First-principles data

We ran LDA on a neutral Ta antisite on the Te site (site 1 of 3) in monoclinic TaMo3S5Te3 in Pm (24-atom cell, from the pure elements) (remark: doubtful: it includes the strain energy of another functional's geometry) and found that its E_form is 2.37 eV. When a neutral Ge vacancy (site 4 of 6) in SnGe6C in P3m1 (32-atom cell, from the pure elements) is calculated with SCAN (remark: doubtful: it includes the strain energy of another functional's geometry), the E_form is 2.42 eV. When a neutral Al monovacancy in rhombohedral ordered In1.5Al0.5O3 in R3 (40-atom cell, from the pure elements) is calculated with MACE-MPA-0 (machine-learned potential), the E_form is 10.75 eV. When a neutral Se antisite on the S site in trigonal HfTiS2Se2 in P-3m1 (24-atom cell, from the pure elements) is calculated with SevenNet-0 (machine-learned potential) (remark: doubtful: it includes the strain energy of another functional's geometry), the E_form is 0.25 eV.